DFT results

PdCr2RuP4 (P-3m1), -2.4% biaxial strain in the (0001) plane; GGA-PBE; strain normal to the (0001) plane: 3.804 %
ordered Mg0.5Zn0.5O (R3m, rhombohedral), (0001)-plane biaxial strain: +2.4%; GGA-PBEsol; strain normal to the (0001) plane: -1.776 %
NbTiSe3Te (P3m1), +1.5% biaxial strain in the (0001) plane; r2SCAN+rVV10; strain normal to the (0001) plane: -0.948 %
Ce2ZrO6 (P-3m1), -0.8% biaxial strain in the (0001) plane; GGA-PBE; strain normal to the (0001) plane: 0.939 %
V2CSi (R-3m, rhombohedral), (0001)-plane biaxial strain: +1.5%; GGA-PBEsol; strain normal to the (0001) plane: -1.185 %
ordered Cd0.5Hg0.5S (R3m, rhombohedral), (0001)-plane biaxial strain: +2.4%; r²SCAN; strain normal to the (0001) plane: -2.232 %
Mg10ZnPb (P-62m, hexagonal), (0001)-plane biaxial strain: +0.75%; GGA-PBEsol; strain normal to the (0001) plane: -0.657 %
ordered In0.5Al1.5O3 (R3, rhombohedral), (0001)-plane biaxial strain: +0.8%; GGA-PBEsol; strain normal to the (0001) plane: -0.506 %